{"compound": "hexagonal Cs2SnGe3O9", "space_group": "P63/m", "method": "r2SCAN meta-GGA", "CBM effective mass [m0]": 0.39}
{"compound": "orthorhombic Mg-Ag-Al compound MgAg4Al", "space_group": "Amm2", "method": "r2SCAN meta-GGA", "Ag 4d orbital occupancy per atom": 9.8, "centroid of the occupied Ag 4d PDOS (E_F = 0) [eV]": -5.34, "Al 3p orbital occupancy per atom": 2.8, "centroid of the occupied Al 3p PDOS (E_F = 0) [eV]": -3.41}